Calculated properties

InP; HSE03; calculated bandgap energy: 1.28 eV; vs measured: band gap 1.41 eV (zincblende, 0 K)